DFT results

## BaMgCu2 (R-3m)
SOGGA results
cell volume per atom: 23.7 Å3/atom

## MnP-type PtSi, (100)-plane biaxial strain: +1.5%
DFT-PBEsol results
longest Pt bond length in the first coordination shell: 2.945 Å
(100) out-of-plane strain: -1.365 %